compound	symmetry	method	mean distance from the Hf site to its 15 nearest neighbours [Å]
TiHfCo2Si2	#11	DFT (PBE)	2.915